{"formula": "ZnSiF6", "sg": "R-3", "case": "temperature: 300, mass of: Zn, mass: 24.3", "xc": "Boltzmann equation in r2SCAN, with Zn's mass set to 24.3", "relative coherence contribution to the lattice thermal conductivity at 300 K (BTE, r2SCAN, one element's mass changed) [%]": 5.38, "four-phonon contribution to the total scattering rate of heat-carrying phonons at 300 K with one element's mass modified (BTE, r2SCAN) [%]": 18.4, "phonon MFP at 50% κ_L accumulation at 300 K from the r2SCAN BTE with the atomic mass of one element modified [nm]": 25.1, "κ_ph,a (300 K, r2SCAN BTE, modified mass for one atomic species) [W/m-K]": 6.20, "b-axis lattice thermal conductivity at 300 K (BTE, r2SCAN) with the atomic mass of one element changed [W/m-K]": 6.20, "κ_L along c at 300 K (r2SCAN BTE, mass of one atomic species changed) [W/m-K]": 7.94}
{"formula": "monoclinic AgAsCuP3", "sg": "P21/c", "case": "temperature: 300, mass of: Ag, mass: 6.9", "xc": "Boltzmann equation in r2SCAN+rVV10, with Ag's mass set to 6.9", "relative coherence contribution to the lattice thermal conductivity at 300 K (BTE, r2SCAN, one element's mass changed) [%]": 4.74, "four-phonon contribution to the total scattering rate of heat-carrying phonons at 300 K with one element's mass modified (BTE, r2SCAN) [%]": 10.0, "phonon MFP at 50% κ_L accumulation at 300 K from the r2SCAN BTE with the atomic mass of one element modified [nm]": 52.1, "κ_ph,a (300 K, r2SCAN BTE, modified mass for one atomic species) [W/m-K]": 3.44, "b-axis lattice thermal conductivity at 300 K (BTE, r2SCAN) with the atomic mass of one element changed [W/m-K]": 3.99, "κ_L along c at 300 K (r2SCAN BTE, mass of one atomic species changed) [W/m-K]": 4.01}
{"formula": "monoclinic ordered Tl2Hg0.5Zn2.5Te4", "sg": "C2", "case": "temperature: 300, mass of: Hg, mass: 65.4", "xc": "Boltzmann equation in r2SCAN, with Hg's mass set to 65.4", "relative coherence contribution to the lattice thermal conductivity at 300 K (BTE, r2SCAN, one element's mass changed) [%]": 37.97, "four-phonon contribution to the total scattering rate of heat-carrying phonons at 300 K with one element's mass modified (BTE, r2SCAN) [%]": 19.1, "phonon MFP at 50% κ_L accumulation at 300 K from the r2SCAN BTE with the atomic mass of one element modified [nm]": 28.4, "κ_ph,a (300 K, r2SCAN BTE, modified mass for one atomic species) [W/m-K]": 0.38, "b-axis lattice thermal conductivity at 300 K (BTE, r2SCAN) with the atomic mass of one element changed [W/m-K]": 0.37, "κ_L along c at 300 K (r2SCAN BTE, mass of one atomic species changed) [W/m-K]": 0.47}
{"formula": "B3 beryllium selenide", "case": "temperature: 300, mass of: Be, mass: 24.3", "xc": "Boltzmann equation in r2SCAN+rVV10, with Be's mass set to 24.3", "relative coherence contribution to the lattice thermal conductivity at 300 K (BTE, r2SCAN, one element's mass changed) [%]": 0.51, "four-phonon contribution to the total scattering rate of heat-carrying phonons at 300 K with one element's mass modified (BTE, r2SCAN) [%]": 7.0, "phonon MFP at 50% κ_L accumulation at 300 K from the r2SCAN BTE with the atomic mass of one element modified [nm]": 147.5, "κ_ph,a (300 K, r2SCAN BTE, modified mass for one atomic species) [W/m-K]": 67.40, "b-axis lattice thermal conductivity at 300 K (BTE, r2SCAN) with the atomic mass of one element changed [W/m-K]": 67.40, "κ_L along c at 300 K (r2SCAN BTE, mass of one atomic species changed) [W/m-K]": 67.40}
{"formula": "trigonal BaCa2O18Sn3Te3", "sg": "P312", "case": "temperature: 300, mass of: Ba, mass: 226.0", "xc": "Boltzmann equation in r2SCAN, with Ba's mass set to 226", "relative coherence contribution to the lattice thermal conductivity at 300 K (BTE, r2SCAN, one element's mass changed) [%]": 5.22, "four-phonon contribution to the total scattering rate of heat-carrying phonons at 300 K with one element's mass modified (BTE, r2SCAN) [%]": 5.3, "phonon MFP at 50% κ_L accumulation at 300 K from the r2SCAN BTE with the atomic mass of one element modified [nm]": 24.1, "κ_ph,a (300 K, r2SCAN BTE, modified mass for one atomic species) [W/m-K]": 6.71, "b-axis lattice thermal conductivity at 300 K (BTE, r2SCAN) with the atomic mass of one element changed [W/m-K]": 6.71, "κ_L along c at 300 K (r2SCAN BTE, mass of one atomic species changed) [W/m-K]": 2.19}
{"formula": "tetragonal AgCd2GaTe4 (silver cadmium gallium telluride)", "sg": "I-42m", "case": "temperature: 300, mass of: Ag, mass: 197.0", "xc": "Boltzmann equation in r2SCAN+rVV10, with Ag's mass set to 197", "relative coherence contribution to the lattice thermal conductivity at 300 K (BTE, r2SCAN, one element's mass changed) [%]": 4.49, "four-phonon contribution to the total scattering rate of heat-carrying phonons at 300 K with one element's mass modified (BTE, r2SCAN) [%]": 28.0, "phonon MFP at 50% κ_L accumulation at 300 K from the r2SCAN BTE with the atomic mass of one element modified [nm]": 85.4, "κ_ph,a (300 K, r2SCAN BTE, modified mass for one atomic species) [W/m-K]": 1.66, "b-axis lattice thermal conductivity at 300 K (BTE, r2SCAN) with the atomic mass of one element changed [W/m-K]": 1.66, "κ_L along c at 300 K (r2SCAN BTE, mass of one atomic species changed) [W/m-K]": 1.64}
{"formula": "rhombohedral ordered Hg0.5Zn0.5Te", "sg": "R3m", "case": "temperature: 300, mass of: Hg, mass: 112.4", "xc": "Boltzmann equation in r2SCAN, with Hg's mass set to 112.4", "relative coherence contribution to the lattice thermal conductivity at 300 K (BTE, r2SCAN, one element's mass changed) [%]": 4.38, "four-phonon contribution to the total scattering rate of heat-carrying phonons at 300 K with one element's mass modified (BTE, r2SCAN) [%]": 30.4, "phonon MFP at 50% κ_L accumulation at 300 K from the r2SCAN BTE with the atomic mass of one element modified [nm]": 17.6, "κ_ph,a (300 K, r2SCAN BTE, modified mass for one atomic species) [W/m-K]": 2.06, "b-axis lattice thermal conductivity at 300 K (BTE, r2SCAN) with the atomic mass of one element changed [W/m-K]": 2.06, "κ_L along c at 300 K (r2SCAN BTE, mass of one atomic species changed) [W/m-K]": 1.80}
{"formula": "Na3TaNb2O6", "sg": "P-6m2", "case": "temperature: 300, mass of: Ta, mass: 92.9", "xc": "Boltzmann equation in r2SCAN, with Ta's mass set to 92.9", "relative coherence contribution to the lattice thermal conductivity at 300 K (BTE, r2SCAN, one element's mass changed) [%]": 0.89, "four-phonon contribution to the total scattering rate of heat-carrying phonons at 300 K with one element's mass modified (BTE, r2SCAN) [%]": 6.7, "phonon MFP at 50% κ_L accumulation at 300 K from the r2SCAN BTE with the atomic mass of one element modified [nm]": 39.4, "κ_ph,a (300 K, r2SCAN BTE, modified mass for one atomic species) [W/m-K]": 39.47, "b-axis lattice thermal conductivity at 300 K (BTE, r2SCAN) with the atomic mass of one element changed [W/m-K]": 39.47, "κ_L along c at 300 K (r2SCAN BTE, mass of one atomic species changed) [W/m-K]": 6.08}